Calculated properties

[r2SCAN+rVV10] monoclinic ordered CuBr0.5Cl1.5 in C2/m, no. 12: DOS effective mass md* of the conduction band = 9.2 m_e, electron effective density of states (Nc) at 300 K = 7e+20 per cm³, energy separation to the next conduction band of the same spin = 0.11 eV, hole mass = 1.0 m_e, m*_DOS,h = 5.3 m_e, VB effective density of states at 300 K = 3.1e+20 per cm³
[r2SCAN] Sr2CaTi3O9 in Pm: splitting of the top two valence bands = 0.00 eV
[r2SCAN] cubic PdCs2H6 in Fm-3m, no. 225: hull distance = 0.0 meV atom⁻¹, cohesive energy per atom = 2.45 eV atom⁻¹, theoretical density = 3.45 g/cc
[r2SCAN] tetragonal Nb2Ti in I4/mmm, no. 139: ħω_p (intraband, unscreened) = 6.15 eV, lowest principal unscreened plasma frequency = 4.96 eV, lowest bulk plasmon energy = 10.60 eV, −ε′/ε″ (633 nm) = 0.40, solar energy absorption of an opaque layer = 32 %, T_vis of a 10 nm film = 25 %
[r2SCAN+U] wurtzite manganese(II) oxide in P63mc, no. 186: bulk modulus K = 118 GPa [expt.: MnO (halite, Fm-3m): bulk modulus 148 GPa (static compression)]
[r2SCAN] LaFeNiAs2 in I-4m2: net magnetization = 0.00 μB/atom
[r2SCAN] KNa3Cd4F12 in Im-3: hull distance = 28 meV atom⁻¹, cohesive energy per atom = 3.60 eV atom⁻¹, theoretical density = 4.42 g/cc
[r2SCAN] orthorhombic PdMo3Ti4 in Pmmm, no. 47: average volume per atom = 15.6 Å^3/atom
[r2SCAN] tetragonal potassium tetrafluoroargentate(III) in I4/mcm, no. 140: DOS effective mass md* of the conduction band = 10 m_e, electron effective density of states (Nc) at 300 K = 7.9e+20 per cm³, energy offset of the second conduction band from the first = 0.01 eV, hole mass = 4.9 m_e, m*_DOS,h = 5.0 m_e, VB effective density of states at 300 K = 2.8e+20 per cm³
[r2SCAN] Y3InC in Pm-3m: minimum Y–C interatomic distance = 2.46 angstrom, minimum Y–In interatomic distance = 3.48 angstrom
[r2SCAN+U] rhombohedral AgFe3C4O12 in R32, no. 155: net magnetization = 0.00 μB/atom
[r2SCAN+rVV10] triclinic C10H8CdClN3S in P-1, no. 2: K/μ = 3.07, longitudinal elastic wave velocity (vl) = 3.41 km/s, shear sound velocity = 1.62 km/s, average sound velocity = 1.83 km/s, TD = 241 K, κph,min = 0.73 W/m-K
[r2SCAN] orthorhombic NiCo5 in Amm2, no. 38: average volume per atom = 10.6 Å^3/atom
[r2SCAN+rVV10] Na3CrV2Te6 in C2/m: modulus of the vanadium nuclear quadrupole coupling e²Qq/h = 2.93 MHz, frequency of the uppermost V NQR line = 0.618 MHz
[r2SCAN] monoclinic Au7Pt3 in C2/m, no. 12: R(450 nm) = 55 %, R(550 nm) = 59 %, R(633 nm) = 63 %, R(650 nm) = 64 %
[r2SCAN] trigonal TiCr2Ag2Se6 in P-31m, no. 162: DOS effective mass md* of the conduction band = 5.4 m_e, electron effective density of states (Nc) at 300 K = 3.1e+20 per cm³, energy separation to the next conduction band of the same spin = 0.02 eV, hole mass = 0.42 m_e, m*_DOS,h = 0.77 m_e, VB effective density of states at 300 K = 1.7e+19 per cm³
[r2SCAN] NdWO4Cl in C2/m: mean Bader charge on neodymium atoms = 2.31 e, mean Bader charge on tungsten atoms = 2.99 e, mean Bader charge on oxygen atoms = -1.14 e, mean Bader charge on chlorine atoms = -0.75 e
[r2SCAN] rhombohedral Ga4Rh2RuSr in R-3m, no. 166: mean Bader charge on strontium atoms = 1.38 e, mean Bader charge on ruthenium atoms = -0.58 e, mean Bader charge on rhodium atoms = -0.92 e, mean Bader charge on gallium atoms = 0.26 e
[r2SCAN+rVV10] C10H10BrO5P in P-1: hull distance = 172 meV atom⁻¹, cohesive energy per atom = 4.95 eV atom⁻¹, theoretical density = 1.99 g/cc
[r2SCAN+rVV10] orthorhombic InHoBa2Se5 in Cmc21, no. 36: splitting of the top two valence bands = 0.01 eV
[r2SCAN+rVV10] tetragonal Bi2BaSb in P4/mmm, no. 123: calculated fundamental gap including spin–orbit effects = 0.00 eV
[r2SCAN] tetragonal FeNbTi2 in P4/mmm, no. 123: interband ε2 at 3 eV = 24, interband ε2 at 5 eV = 10
[r2SCAN] MgNi3Zn4 in P4/mmm: plasma frequency = 5.84 eV, rms Fermi velocity ⟨v_F²⟩^(1/2) = 6.33 ×10⁵ m/s, resistivity–mean free path product (ρλ) = 10.1 ×10⁻¹⁶ Ω m², minimum unscreened plasma frequency = 5.31 eV, ωp,max = 6.79 eV, ρ × λ (best axis) = 8.05 ×10⁻¹⁶ Ω m²
[r2SCAN] Sc4Pd2AuZn in R-3m: modulus of the zinc nuclear quadrupole coupling e²Qq/h = 2.77 MHz, frequency of the uppermost Zn NQR line = 0.831 MHz